DFT results

the gas-phase dissociative ionization e⁻ + CuF(dmap) → Cu(dmap) + F⁺ + 2 e⁻, dmap: 1-dimethylamino-2-propoxo by ωB97M-V//ωB97X-D3(BJ) (remark: not checked against measurements; the double hybrid and the other functionals disagree) → minimum energy thermochemically required for the reaction at 0 K 21.92 eV